First-principles data

Calculations on Ca3OS5 [No. 44] with HISS (remark: doubtful: the cell and its end members may not have kept one structure) yield an excess enthalpy over a mechanical mixture of Immm CaO2 and Immm CaS2 of -8.601 meV per atom.